CH₃CH(CH₃)NCHCH₃ adsorbed on the Al/Cu-terminated (101) surface of θ-CuAl₂ by rev-vdW-DF2 => minimum adsorbate–surface C–Al distance 2.08 angstrom, minimum adsorbate–surface N–Al distance 1.90 angstrom, minimum adsorbate–surface N–Cu distance 2.08 angstrom, max. C-C bond length (adsorbate) 1.53 angstrom, largest C-N bond length inside the adsorbate 1.50 angstrom
a-InGaZnO (In:Ga:Zn = 5:1:6), O atom (neighbours Zn at 1.98 Å (which has 5 O), Zn at 2.03 Å (4 O), In at 2.18 Å (6 O), In at 2.25 Å (6 O)), defect-free quenched configuration #7, spectral broadening 1 eV, measured ZnO peak used as the energy calibration standard by LAK with a full core hole on r2SCAN geometries (remark: such values missed their lab check; a learned potential made the glass) => O K-edge absorption onset at a cross section of 0.25 Mb 531.70 eV, intensity-weighted mean energy of the O K-edge absorption (528–548 eV) 538.56 eV, energy of the 1st of 3 peaks in the oxygen K-edge X-ray absorption spectrum 534.2 eV, energy of the 2nd of 3 peaks in the O K-edge XANES 538.4 eV, energy position of peak 3 of 3 in the O K-edge absorption spectrum 543.9 eV
a-InGaZnO (In:Ga:Zn = 1:2:1), Ga atom (bonded to 4 O; 2.53 Å from the defect) at interstitial H (charge -1; as H on metal; nearest metals In at 1.7 Å, Ga at 2.5 Å, Ga at 3.1 Å, Ga at 3.1 Å and In at 3.2 Å) by HSE06 on r2SCAN geometries (remark: such values missed their lab check; a learned potential made the glass; usually not the lowest form at this charge) => C_Q(⁷¹Ga) -19.5 MHz
the gas-phase ligand exchange Ti(CH3)Cl3 + AlH(CH3)2 → TiHCl3 + Al(CH3)3 by ωB97M-V//ωB97X-D3(BJ) (remark: not checked against measurements) => ΔHTS (298 K, singlet, step 1 of 2, vs. separated reactants) -5.7 kJ mol⁻¹
reaction Ir(Cp)* → Ir(cyclo[CCHCHCHCH])* + H* on Ir(100) by harmonic transition-state theory on optB88-vdW//rev-vdW-DF2 (remark: the same calculation in rev-vdW-DF2 missed its lab check on barriers; an adsorbate's ring lies on the surface, and has nearly left its metal) => log₁₀(k_−1/s⁻¹), reverse step, per site with θ = 1 for each reacting adsorbate, T = 300 °C 3.0
(Sr, Ge)-codoped w-GaN with Sr on 4.17% and Ge on 4.17% of cation sites, 0 GPa, Ga₄₄Sr₂Ge₂N₄₈ quasirandom supercell, single configuration by r2SCAN (remark: not checked against measurements) => a 3.213 angstrom, unit-cell parameter c 5.226 angstrom
reaction [Ga(NO₃)₂(H₂O)₄]⁺ + NO₃⁻ ⇌ [Ga(NO₃)₃(H₂O)₃] + H₂O in water, ligand, in any protonation state: nitrate by r2SCAN-D4/SMD//B3LYP-D4 with no outer waters (remark: the same calculation in ωB97M-V/SMD missed its lab check; the method's mean absolute error on like measurements is 10.1 log units) => log₁₀ K_bind (25 °C) 2.0
β-gallia (#12), In-on-Ga substitution paired with a Fe-on-Ga substitution, charge 0, spin 5/2, on the Ga site with 6 O at a mean 2.00 Å and the Ga site with 6 O at a mean 2.00 Å, about C1 symmetry, nucleus: Fe with 6 O at 1.94 to 2.12 Å, part of the defect and with the most spin by PBEsol on HSE06 geometries => atomic spin population (Voronoi partitioning) 4.051 electrons
hexagonal boron nitride, vacant B site paired with a N antisite on the B site, at the measured lattice, charge 0, spin 1/2, about Cs symmetry, nucleus: N with 2 B at 1.39 Å, with the most spin by DD-PBE0 on HSE06 geometries => ¹⁴N isotropic hyperfine coupling constant 108 MHz, ¹⁴N dipolar HFCC A_dip (A∥ = A_iso + 2A_dip) 25.1 MHz, ¹⁴N nuclear quadrupole coupling constant 1.34 MHz, atomic spin population (Voronoi partitioning) 0.510 electrons
rock-salt-structured MgO with 2 Ge-for-Mg substitutions and 2 Mg vacancies among 16 formula units, stress-free P4mm cell, most stable atomic arrangement found by HSE06 on r2SCAN+rVV10 geometries (remark: not checked against measurements) => calculated energy gap 4.86 eV
reaction RuH2(PF3)4(g) + 1/2 [Al(N(CH3)2)3]2(g) → RuAl(s) + 3/2 HN(CH3)2(g) + 4 PF3(g) + 3/2 CH3NCH2(g) + H2(g) by r2SCAN+rVV10//rev-vdW-DF2 (remark: this method missed its lab check, putting depositions too far uphill) => ΔrG at 200 °C, pi = 1 bar for every gas 0.12 eV
H-covered Ge(111), reaction CH3(g) + H* → CH4(g) (abstraction by a radical) at a surface Ge atom, 1.25 nm² cell by HSE06-D3(BJ)//r2SCAN+rVV10 with a CCSD(T) cluster correction (remark: r2SCAN+rVV10 missed its lab check on barriers; its electronic state is in doubt; no saddle was found) => Ea,overall incl. desorption (largest energy increase from any state to a later one) 0.11 eV